GaRhTe$_8$V$_3$ [R3m] by DFT-r2SCAN -> density of states within about 0.4 eV of the Fermi energy 0.406 states/eV per atom, spin polarization ratio near the Fermi energy 55.42 %, highest spin magnetic moment among all atomic sites 1.708 μ_B